| Compound | Symmetry | System | Theory | Remark | Result |
|---|---|---|---|---|---|
| HfZrO4 | Pc | Ta on Hf's site next to interstitial O, polar orthorhombic phase, Hf and Zr in alternate (001) planes, charge +1, on the O site with 2 Zr at 2.04 to 2.16 Å and 1 Hf at 2.13 Å, atom: O with 1 O at 1.45 Å, 2 Zr at 2.10 to 2.14 Å and 1 Hf at 2.70 Å, part of the defect | r2SCAN ΔSCF | such values missed their lab check | O 1s XPS chemical shift vs. the mean of all oxygen sites in the defect-free crystal 2.41 eV; initial-state contribution to the O 1s core-level shift relative to the average over O sites in the perfect crystal 2.36 eV; ΔE_B(O 1s) due to final-state effects (vs. site-averaged O in the pristine host) 0.05 eV |
| amorphous In-Ga oxide (In:Ga = 3:1) | - | Ga atom (with a share of the trapped electrons; neighbours O at 1.85, 1.90 and 1.92 Å; nearest metal Ga at 3.06 Å; 1.7 Å from the defect) at an O vacancy (charge 0; the missing O was bonded to 2 In and 2 Ga; nearest metals Ga at 1.7 Å, In at 2.3 Å, Ga at 2.4 Å, In at 2.5 Å and Ga at 3.5 Å) | r2SCAN | such values missed their lab check; a learned potential made the glass; the structure isn't a minimum in HSE06; it may ionize in a larger cell | ⁷¹Ga NMR quadrupolar coupling parameter C_Q 10.2 MHz; quadrupole asymmetry parameter η 0.43 |
| rhombohedral yttrium oxyfluoride | - | Si_F defect | r2SCAN | this charge state isn't settled | off-center displacement of Si (charge state -1) 1.99 Å; off-center displacement of Si (charge state -2) 0.77 Å; off-center displacement of Si (charge state -3) 0.79 Å |
| wurtzite AlN containing 8.33 at.% iron relative to total cations | - | zero stress, one Al44Fe4N48 special quasirandom structure (SQS) | HSE06 | this method missed its lab check | calculated E_gap (counting any defect levels) 3.08 eV |
| cubic Zn4SeS3 | P-43m | Sb_S defect, alloy with ordered site occupancies | DD-RSH-CAM | this method missed its lab check on levels | 0–0 transition energy for electron capture starting from charge state 0 1.87 eV; relaxation energy E_rel (electron capture, initial charge 0) 0.48 eV; ⟨ħω⟩ (e⁻ capture, initial q = 0) 25 meV; lower bound to the Huang-Rhys S factor for electron capture at a centre in charge state 0 19.4; classical barrier for nonradiative electron capture in the 0 charge state 1.00 eV; emission maximum assuming radiative electron capture by a center of charge 0 1.39 eV |
| orthorhombic iridium monosilicide (IrSi) | Pnma | bound F–vacancy pair, with the vacancy on the Ir site, | r2SCAN | not checked against measurements | log10 of the vacancy concentration per host atom required to trap 50% of the F at 100 °C -32.4; log10 of the vacancy concentration per host atom required to trap 50% of the F at 400 °C -17.9; log10 of the vacancy concentration per host atom required to trap 50% of the F at 800 °C -11.2 |
| gas-phase dissociative electron attachment e⁻ + Mg(EtCp)(NH2) → Mg(NH2)⁻ + EtCp | - | - | ωB97M-V//ωB97X-D3(BJ) | not checked against measurements | thermochemical threshold at 0 K 2.47 eV |
| CoAl | Pm-3m | in compression along [111], other stresses relaxed | RPBE | - | σ_true (compression positive) at compressive strain ε = 0.8% 2.67 GPa; σ_true (compression positive) at compressive strain ε = 2% 7.04 GPa; σ_true (compression positive) at compressive strain ε = 4% 15.5 GPa; σ_true (compression positive) at compressive strain ε = 6% 25.5 GPa; σ_true (compression positive) at compressive strain ε = 8% 37.4 GPa; σ_true (compression positive) at compressive strain ε = 10% 51.4 GPa |
| amorphous GaZnO_x (Ga/Zn = 1/2) | - | Zn atom (neighbours O at 1.90, 1.96 and 2.05 Å; H at 1.68 Å; nearest metal Zn at 2.79 Å; 1.68 Å from the defect) at an O vacancy holding two H (charge +2; as one H on metal and a hydroxyl; the missing O was bonded to 4 Zn; nearest metals Zn at 1.8 Å, Zn at 1.9 Å, Zn at 2.1 Å, Zn at 2.4 Å and Zn at 3.4 Å) | LAK ΔSCF on r2SCAN geometries | not checked against measurements; a learned potential made the glass; without the cell's charged background, about 0.2 eV higher per unit of positive charge | Zn 2p XPS binding energy shift vs. the mean over Zn atoms in the defect-free film 0.41 eV |
| diffusion of aluminum along the Σ3 (111)[1-10] symmetrical tilt grain boundary in face-centered cubic rhodium | - | - | PBEsol | the same calculation in r2SCAN missed its lab check | energy of Al in the substitutional position above its ground-state configuration there 0.00 eV; relative energy of the substitutional Al–vacancy pair on Rh sites, referenced to the most stable Al state there 1.76 eV |
| (11-20) face of AlN, otherwise bare | - | reaction N2H4(g) + H* → N2H3* + H2(g) (exchange with a surface group; the molecule's H atom bonds to the surface group's H atom, and the rest of the molecule stays on the surface) at a surface Al atom, lateral cell size 1.07 nm² | rev-vdW-DF2//r2SCAN+rVV10 | not checked against measurements; the barrier may be largely the molecule's release from another site | E(TS) − E(adsorbed reactants) 1.35 eV; ΔE_TS (vs. separated reactants) -1.00 eV; ΔE‡_rev (from an intermediate) 0.68 eV |
| GaN(0001) with 75 % Cl coverage relative to top-layer Ga | - | ligand transfer Cl* + Zn(C2H5)2 → C2H5* + ZnCl(C2H5), which hands C2H5 to a top Ga atom (originally bonded to 3 N and 2 Cl), A = 1.05 nm² per surface cell | RPBE//r2SCAN+rVV10 | r2SCAN+rVV10 missed its lab check on barriers; the polar slab has an unscreened field | activation barrier relative to the initial state 1.69 eV; ΔE_TS (relative to the separated reactants) 1.99 eV; activation energy of the reverse reaction, measured from the adsorbed products 0.81 eV; overall barrier including desorption (largest rise from any state to a later one) 1.99 eV |